Simulation summary

According to r2SCAN, InBiSi2O7 (C2) has a m_e* of 1.15 m_e.